Simulation summary

We ran revTPSS on GeSi5C5Sn (space group P3m1, trigonal) and found that its density of electronic states g(E) within roughly 0.4 eV on either side of the Fermi level is 0.121 states/eV per atom.
We ran DFT (r2SCAN) on hafnium aluminum carbide (Hf3Al3C5) (space group P6_3/mmc, hexagonal) (-2% (0001) biaxial strain) and found that its density of electronic states g(E) within roughly 0.4 eV on either side of the Fermi level is 0.074 states/eV per atom, its total energy per atom referenced to zero strain is 16.50 meV/atom and its ⟨σ∥⟩ (tension positive) is -11.53 GPa.
We ran DFT (PBE) on Ti2Al3N3O4 (space group I-4m2, tetragonal) (remark: doubtful) and found that its density of electronic states g(E) within roughly 0.4 eV on either side of the Fermi level is 0.328 states/eV per atom.
When MoNb5C3B3 (space group P3m1, trigonal) (at a pressure of 7.5 GPa) is calculated with BLYP, the density of electronic states g(E) within roughly 0.4 eV on either side of the Fermi level is 0.435 states/eV per atom.
We ran PBE+D3(BJ) on Fe4AsPCl2 (space group P4mm, tetragonal) and found that its density of electronic states g(E) within roughly 0.4 eV on either side of the Fermi level is 0.614 states/eV per atom, its spin polarisation of the electronic states near the Fermi level is -5.99 % and its max. atomic spin moment ms is 2.299 μ_B.
We ran DFT (r2SCAN) on Hf4Ni7Ge6 (space group Im-3m) (+4.5% biaxial strain in the (001) plane) and found that its density of electronic states g(E) within roughly 0.4 eV on either side of the Fermi level is 0.667 states/eV per atom, its total energy per atom referenced to zero strain is 38.14 meV/atom and its ⟨σ∥⟩ (tension positive) is 9.318 GPa.
When Pd8Ge3Si (space group Pmm2) is calculated with WC, the density of electronic states g(E) within roughly 0.4 eV on either side of the Fermi level is 0.453 states/eV per atom.
When indium gold oxide (InAuO) (space group Cmme, orthorhombic) is calculated with DFT (PBEsol), the density of electronic states g(E) within roughly 0.4 eV on either side of the Fermi level is 0.137 states/eV per atom.
We ran DFT (PBEsol) on titanium niobium aluminum carbide (Ti3Nb3Al2C4) (space group P-3m1, trigonal) (+3% (0001) biaxial strain) and found that its density of electronic states g(E) within roughly 0.4 eV on either side of the Fermi level is 0.319 states/eV per atom, its total energy per atom referenced to zero strain is 23.43 meV/atom and its ⟨σ∥⟩ (tension positive) is 9.592 GPa.
When Zr5AgSn3 intermetallic (space group P6_3/mcm, hexagonal) is calculated with DFT (r2SCAN), the density of electronic states g(E) within roughly 0.4 eV on either side of the Fermi level is 0.685 states/eV per atom.
We ran DFT-LDA on Ag2Ga2SeS3 (space group P1) (P1 order with 50% unlike pairs) and found that its density of electronic states g(E) within roughly 0.4 eV on either side of the Fermi level is 0.193 states/eV per atom.
When Ge9Sn2Si (space group Cm, monoclinic) (ε_[001] = +1.5%, uniaxial) is calculated with PBE+D3(BJ), the density of electronic states g(E) within roughly 0.4 eV on either side of the Fermi level is 0.048 states/eV per atom.
We ran DFT (PBEsol) on zirconium titanium nitride (Zr3TiN4) (space group I4/mmm, tetragonal) and found that its density of electronic states g(E) within roughly 0.4 eV on either side of the Fermi level is 0.382 states/eV per atom and its total energy with respect to the P4/mmm-ordered phase is 3.013 meV/atom.
When tungsten titanium rhenium sulfide (WTi2ReS8) (space group P-6m2, hexagonal) is calculated with vdW-DF-C09 (remark: doubtful), the density of electronic states g(E) within roughly 0.4 eV on either side of the Fermi level is 0.373 states/eV per atom and the spin polarisation of the electronic states near the Fermi level is 7.64 %.
We ran DFT (PBE) on ZrNbSi2O8 (space group I-4m2, tetragonal) (ε_[001] = +2.4%, uniaxial) and found that its density of electronic states g(E) within roughly 0.4 eV on either side of the Fermi level is 0.264 states/eV per atom.
When Ag4CTe6O (space group P-62m, hexagonal) (same cell size and shape as Li4CTe6O) is calculated with DFT (PBE), the density of electronic states g(E) within roughly 0.4 eV on either side of the Fermi level is 0.455 states/eV per atom.
When a sheet of WTe2 is calculated with DFT (PBEsol), the density of electronic states g(E) within roughly 0.4 eV on either side of the Fermi level is 0.224 states/eV per atom.
When MnCaSO2 (space group P4/mmm, tetragonal) is calculated with DFT (PBE), the density of electronic states g(E) within roughly 0.4 eV on either side of the Fermi level is 0.283 states/eV per atom and the max. atomic spin moment ms is 2.550 μ_B.
When tungsten vanadium sulfide (W3VS8) (space group Imm2, orthorhombic) (+1% strain along the [100] axis, no transverse cell relaxation) is calculated with GFN1-xTB (tight binding), the density of electronic states g(E) within roughly 0.4 eV on either side of the Fermi level is 0.393 states/eV per atom, the total energy per atom referenced to zero strain is 0.986 meV/atom and the uniaxial stress σ (positive in tension) is 1.678 GPa.
When vanadium tantalum germanide (VTaGe4) (space group Pmc2_1, orthorhombic) is calculated with LDA+SOC, the density of electronic states g(E) within roughly 0.4 eV on either side of the Fermi level is 0.583 states/eV per atom.
When rhombohedral Bi (space group R-3m) is calculated with DFT (r2SCAN) (remark: doubtful), the density of electronic states g(E) within roughly 0.4 eV on either side of the Fermi level is 0.135 states/eV per atom.
When chromium molybdenum nitride (CrMoN2) (space group P3m1, trigonal) (ε_[1-100] = -1%, uniaxial) is calculated with DFT (PBE), the density of electronic states g(E) within roughly 0.4 eV on either side of the Fermi level is 0.535 states/eV per atom, the total energy per atom referenced to zero strain is 1.176 meV/atom and the uniaxial stress σ (positive in tension) is -4.520 GPa.
We ran DFT (PBEsol) on MnFe2Pd3Ni6 intermetallic (space group Pmm2, orthorhombic) and found that its density of electronic states g(E) within roughly 0.4 eV on either side of the Fermi level is 0.806 states/eV per atom, its spin polarisation of the electronic states near the Fermi level is -40.56 % and its max. atomic spin moment ms is 3.414 μ_B.
We ran GFN1-xTB (tight binding) on GeSi7C7Sn (space group P3m1, trigonal) (ε_[0001] = +0.5%, uniaxial) and found that its density of electronic states g(E) within roughly 0.4 eV on either side of the Fermi level is 0.057 states/eV per atom, its total energy per atom referenced to zero strain is 0.338 meV/atom and its uniaxial stress σ (positive in tension) is 1.568 GPa.
We ran DFT (PBE) on hafnium niobium oxide (Hf3NbO8) (space group P-4m2, tetragonal) (+0.8% (110) biaxial strain) (remark: doubtful: the average over energy may be far from the value at the Fermi level itself, and can even change the other way) and found that its density of electronic states g(E) within roughly 0.4 eV on either side of the Fermi level is 0.262 states/eV per atom.
We ran DFT (r2SCAN) on AgCuIn intermetallic (space group Cm, monoclinic) and found that its density of electronic states g(E) within roughly 0.4 eV on either side of the Fermi level is 0.221 states/eV per atom.
We ran WC on hafnium zirconium niobium nitride (Hf2Zr3NbN6) (space group P3m1, trigonal) and found that its density of electronic states g(E) within roughly 0.4 eV on either side of the Fermi level is 0.294 states/eV per atom.
We ran DFT (PBE) on aluminum hafnium niobium carbide (Al4HfNbC5) (space group R3m, rhombohedral) and found that its density of electronic states g(E) within roughly 0.4 eV on either side of the Fermi level is 0.198 states/eV per atom.
When Sn2S3Te (space group P3m1) (+2.4% biaxial strain in the (0001) plane, other dimensions held) is calculated with PBE+D3(BJ), the density of electronic states g(E) within roughly 0.4 eV on either side of the Fermi level is 0.249 states/eV per atom, the total energy per atom referenced to zero strain is 10.26 meV/atom and the ⟨σ∥⟩ (tension positive) is 2.777 GPa.
When Nb2CN (space group P4/mmm, tetragonal) is calculated with LDA (VWN), the density of electronic states g(E) within roughly 0.4 eV on either side of the Fermi level is 0.430 states/eV per atom.
We ran DFT (PBEsol) on Fe2Mo (space group P63/mmc) (-1% uniaxial strain along [11-20]) (remark: doubtful) and found that its density of electronic states g(E) within roughly 0.4 eV on either side of the Fermi level is 1.210 states/eV per atom, its spin polarisation of the electronic states near the Fermi level is 10.25 % and its max. atomic spin moment ms is 1.181 μ_B.
We ran DFT (r2SCAN) on zirconium vanadium nitride (ZrV6N7) (space group R-3, rhombohedral) and found that its density of electronic states g(E) within roughly 0.4 eV on either side of the Fermi level is 0.680 states/eV per atom.